First-principles data

Compound  Symmetry  Case  Theory  ¹⁷O hyperfine coupling (Axx + Ayy + Azz)/3 [MHz]  A_dip(¹⁷O) (A∥ = A_iso + 2A_dip) [MHz]  Nuclear quadrupole coupling constant of ¹⁷O [MHz]  N↑ − N↓ in the atom's Voronoi cell [electrons]
α-quartz SiO2  -  oxygen–silicon divacancy, charge -1, spin 1/2, about C1 symmetry, nucleus: O with 1 Si at 1.60 Å, 2.43 Å from the atom with the most spin  DD-PBE0 on HSE06 geometries  -95.7  -73.8  -7.66  0.469
α-Al2O3  R-3c  C on Al's site, charge +2, spin 1/2, about C1 symmetry, nucleus: O with 3 Al at 1.77 to 1.86 Å, 2.73 Å from the atom with the most spin  DD-PBE0 on HSE06 geometries  -4.03  -3.30  3.90  0.016
monoclinic HfO2  -  N interstitial defect, charge 0, spin 1/2, about C1 symmetry, nucleus: O with 3 Hf at 2.04 to 2.10 Å, 3.7 Å from the atom with the most spin  DD-PBE0 on HSE06 geometries  -1.93  -1.23  -1.03  0.006